DFT results

a-HfO$_2$ covered by CoNi was studied in r2SCAN (remark: a learned potential made the glass; this method failed a lab check: effective work function on HfO₂), where its effective workfunction Φ$_{eff}$ equals 4.34 eV.
Within r2SCAN+rVV10, Pnma Sr3GeO(010) on P2/c ScNbO4(010) is found to have a work of separation W$_{sep}$ of 1.32 J/m^2, a minimum atom–atom distance between film and substrate of 1.98 Å and a potential step due to the interface dipole of -1.08 eV.
strontium orthotitanate (001) grown on aluminum antimonide (100) was studied in r2SCAN+rVV10 with HSE06 band edges, where its ΔE$_v$ (Sr$_2$TiO$_4$ relative to AlSb) equals -3.18 eV and its ΔE$_c$ (Sr$_2$TiO$_4$ relative to AlSb) equals -1.20 eV.
Within r2SCAN+rVV10, a molybdenum sulfide selenide/PtSeTe van der Waals heterostructure is found to have a binding energy E$_b$ of 16.3 meV Å⁻², an interlayer distance of 3.54 Å and an interface dipole barrier of 0.196 eV.